{"compound": "InAsO4", "space_group": "P2_1/c", "method": "r2SCAN+rVV10", "computed minimum direct energy gap [eV]": 2.51}